| Formula | Space group | Case | Functional | Result |
|---|---|---|---|---|
| monoclinic gallium oxide | - | Ag_Ga, charge 0, spin 1, on the Ga site with 6 O at a mean 2.00 Å, about Cs symmetry | HSE06 | total spin-up minus spin-down population of the Ag atoms 0.85 electrons; total spin-up minus spin-down population of the Ga atoms 0.00 electrons; total spin-up minus spin-down population of the O atoms 1.15 electrons |
| gallium nitride | - | Ag_i, +2 charge state, S = 1/2, symmetry close to Cs | PBEsol on HSE06 geometries | total spin-up minus spin-down population of the Ag atoms 0.12 electrons; total spin-up minus spin-down population of the Ga atoms 0.02 electrons; total spin-up minus spin-down population of the N atoms 0.87 electrons |
| α-Al2O3 | R-3c | Ag on Al's site, charge 0, spin 1, about C3 symmetry | r2SCAN on HSE06 geometries | total spin-up minus spin-down population of the Ag atoms 0.81 electrons; total spin-up minus spin-down population of the Al atoms -0.01 electrons; total spin-up minus spin-down population of the O atoms 1.20 electrons |